Calculated properties

Ge dangling bond backed by two O and one Ge near the GeO<sub>2</sub>/Ge(001) interface (model 2), 1.2 Å into the amorphous GeO2 from interface 1 / HSE06 (remark: one site in one model) / total spin magnetization in charge state -1: 0.00 Bohr magnetons / shortest bond distance from the Ge atom, to a neighbouring O, charge state -1: 1.83 Å / IAO atomic charge of Ge for the defect in charge state -1: 0.65 e
beta-silicon nitride (P6<sub>3</sub>/m), complex of a hydrogen interstitial and a phosphorus dopant on a silicon site (H<sub>i</sub>–P<sub>Si</sub>), net spin 1 μB at charge +1 and 0 μB at charge 0 / DD-r2SCAN (remark: it has rearranged away from the named sites; one charge is never the lowest (negative U); such barriers missed their lab check, and real ones can be far lower) / classical barrier to hole trapping by the defect in charge state 0, from configuration-coordinate curves: 0.19 eV / activation barrier for capture of a hole at charge 0, Marcus model: 0.06 eV